[RPBE] Co at a Cu site of the [001] Σ5 (310) symmetric tilt grain boundary in θ-CuAl2, solute coverage of one atom per 0.91 nm² (remark: not checked against measurements): E_seg at the most stable segregation site, relative to a substitutional site in bulk CuAl2 (negative if bound) = -0.10 eV